Calculated properties

crystal; symmetry; method; lowest ω_opt(Γ) (< 0 if imaginary) [cm⁻¹]
Ba4LiZn; P4/mmm; hybrid DFT (HSE06); 27.99